First-principles data

amorphous Si0.6Ta0.4O1.89N0.21/4H-SiC insulator-semiconductor interface by r2SCAN with hybrid band edges (remark: a learned potential made the glass; this method failed a lab check: barrier for electrons) -> ΔEc (Si0.6Ta0.4O1.89N0.21 relative to 4H-SiC) 1.05 eV
cubic Pt(100) on top of SnSe(010) [Cmcm] by r2SCAN+rVV10 with HSE06 band edges (remark: this method failed a lab check: a barrier's change between two metals on one substrate) -> Schottky barrier Φn 0.08 eV, Schottky barrier Φp 0.41 eV